Computed values

BaCrO4 [Pnma, #62] | vdW-DF3-opt2 | formation enthalpy: -2.62 eV atom⁻¹; vs observed: formation enthalpy = -1428 kJ/mol (298 K)
LiNb3O8 [P21/c, #14] | PBEsol | formation enthalpy: -2.68 eV atom⁻¹
Tl4Ta2S11 [P-1, #2] | HSE06 | formation enthalpy: -0.65 eV atom⁻¹
malayaite (CaSnSiO5) | rVV10 | formation enthalpy: -2.65 eV atom⁻¹